First-principles data

Calculations on the 193Ir Mössbauer spectrum of FeCoIr2 (P4/mmm) with r²SCAN yield an Ir Mössbauer ΔEQ of 1.68 mm/s, a principal EFG component Vzz at the Ir site of 10.7 ×10²¹ V/m² and an EFG asymmetry parameter η at the Ir site of 0.30.
Calculations on η-W6Fe6C with r²SCAN yield a spin-wave stiffness coefficient of 380 meV Å² and an exchange stiffness constant Aex of 13 pJ/m.
Calculations on LaAuSb2 (P4/nmm) with RPBE yield a bulk modulus K of 60 GPa.
With r²SCAN with HSE06 band edges, we obtain for Ca2In on CdZnTe2(110) (remark: this method failed its lab check) an n-type SBH of 0.09 eV.
With r²SCAN, we obtain for the 197Au Mössbauer spectrum of La2RhAu (Amm2) an Au Mössbauer ΔEQ of -1.50 mm/s, a principal EFG component Vzz at the Au site of -12.8 ×10²¹ V/m² and an EFG asymmetry parameter η at the Au site of 0.80.
With r²SCAN, we obtain for MoN on AlGaN2 (000-1) an interfacial energy of 0.04 J/m².
With r²SCAN, we obtain for the 193Ir Mössbauer spectrum of Mg3IrAg2 (Cmmm) an Ir Mössbauer ΔEQ of 0.71 mm/s, a principal EFG component Vzz at the Ir site of 4.59 ×10²¹ V/m² and an EFG asymmetry parameter η at the Ir site of 0.20.
With r²SCAN, we obtain for Zr3NiIr2ZnIn2 (Amm2) an Ir quadrupolar coupling constant CQ (absolute value) of 690 MHz and a highest zero-field quadrupole resonance frequency of the Ir nuclei of 348 MHz.
With r²SCAN+rVV10, we obtain for P21/c Co2Al9(101) on Pmn21 Cu2MgSiSe4(110) (remark: this method failed a lab check: work of separation) an interfacial work of separation of 0.93 J/m².
With r²SCAN with HSE06 band edges, we obtain for a Nb interstitial (Nb(i)) in scheelite-type DyNbO4 (optimal growth conditions for forming the defect) an E_form (EF at midgap) of 0.01 eV.
Calculations on Sc3RhPt2Ga3 (P-62m) with r²SCAN yield a principal EFG component Vzz at the Pt site of 42.5 ×10²¹ V/m² and an EFG asymmetry parameter η at the Pt site of 0.00.
Calculations on Ti3CoNi2 (P4/mmm) with r²SCAN + spin-orbit coupling yield an orbital magnetic moment of nickel with spins along c of 0.009 μB.
With r²SCAN + spin-orbit coupling, we obtain for Sc2CoPt9 (P4/mmm) an orbital magnetic moment of cobalt with spins along c of 0.067 μB and a m_orb(Co) for M ∥ a of 0.070 μB.
With r²SCAN+rVV10 with HSE06 band edges, we obtain for Mn on In's site in chalcopyrite AgInSe2 (I-42d) (in the growth that favours it most) (remark: further charges may be stable) a defect formation energy ΔHD,q (q = -1, EF = EV) of 1.03 eV.
Calculations on the 197Au Mössbauer spectrum of VRhPdAu (P4mm) with r²SCAN yield an Au Mössbauer ΔEQ of 0.49 mm/s, a principal EFG component Vzz at the Au site of 4.66 ×10²¹ V/m² and an EFG asymmetry parameter η at the Au site of 0.00.
Calculations on CdPSe3/BiTeBr bilayer with r²SCAN+rVV10 yield an interface dipole barrier of -0.017 eV.
Calculations on olivine-type Mn2SiS4 with r²SCAN yield a velocity of the slowest spin waves of 2.6 km s⁻¹.
Calculations on Rb2Tl2Te2Se (C2/m) with r²SCAN+rVV10 yield an EFG asymmetry parameter η at the Te site of 0.12.
With r²SCAN with HSE06 band edges, we obtain for O on the N site (ON) in MgZrN2 (R-3m) (optimal growth conditions for forming the defect) (remark: further charges may be stable) a defect formation energy ΔHD,q (q = +1, EF = EV) of -1.21 eV and a defect formation energy ΔHD,q (q = 0, EF = EV) of 0.83 eV.
With GW (G₀W₀@r²SCAN), we obtain for Cu2SiTe2Se (Cmc21) a calculated minimum direct band gap of 1.21 eV, a calculated energy gap including spin-orbit interaction of 1.00 eV and a calculated minimum direct band gap with spin-orbit coupling of 1.10 eV.
Calculations on the 197Au Mössbauer spectrum of YAu2Zn2Ga (P-3m1) with r²SCAN yield an Au Mössbauer ΔEQ of 1.99 mm/s, a principal EFG component Vzz at the Au site of 18.7 ×10²¹ V/m² and an EFG asymmetry parameter η at the Au site of 0.00.
With r²SCAN with HSE06 band edges, we obtain for antisite Zr on the Hf sublattice (ZrHf) in Ca3HfZr2N6 (C2/m) (optimal growth conditions for forming the defect) a defect formation energy ΔHD,q (q = 0, EF = EV) of -0.01 eV.
Calculations on RhPtGa3 (Immm) with r²SCAN yield a principal EFG component Vzz at the Pt site of 15.8 ×10²¹ V/m² and an EFG asymmetry parameter η at the Pt site of 0.21.
Calculations on orthorhombic ErVO3 with r²SCAN+U shifted to the HSE06 gap (remark: 4f levels left out) yield a calculated optical absorption onset relative to Eg of 0.03 eV and an ideal solar cell efficiency η (thickness L = 0.5 μm, direct absorption) of 12.6 %.
With r²SCAN, we obtain for Mo6Ni3IrN2 (P21) a principal EFG component Vzz at the Ir site of 1.47 ×10²¹ V/m², an EFG asymmetry parameter η at the Ir site of 0.68, an Ir quadrupolar coupling constant CQ (absolute value) of 29.1 MHz and a highest zero-field quadrupole resonance frequency of the Ir nuclei of 15.6 MHz.
Calculations on an Al interstitial (Al(i)) in ordered Ga0.5Al0.5N (Pmc21) with r²SCAN with HSE06 band edges yield a (1+/3+) level relative to the valence band maximum of 2.56 eV and a (1+/3+) level's depth below the conduction band minimum of 1.81 eV.
With r²SCAN+rVV10, we obtain for SiO2 (10-10) (P3221)/Nb2O5 (100) (C2/c) an interfacial work of separation of 2.51 J/m².
With r²SCAN with HSE06 band edges, we obtain for Hf on Nd's site in Nd(IO3)3 (P21/c) (in equilibrium with the phases into which the crystal would decompose) a defect formation energy ΔHD,q (q = +1, EF = EV) of -0.30 eV.
Calculations on Pb2UCl8 (C2/m) with HSE yield a calculated band gap of 3.2 eV.
With r²SCAN + spin-orbit coupling, we obtain for La2CoPtN (P4/mmm) a μ_orb of La (spins ∥ b) of -0.012 μB and a m_orb(La) for M ∥ a of 0.013 μB.
With r²SCAN, we obtain for CrAs2F (P-1) a formation enthalpy of -1.0 eV/atom.
With r²SCAN, we obtain for Li2U3O7(PO4)2 (I41/amd) a Fröhlich α (holes) of 11.4.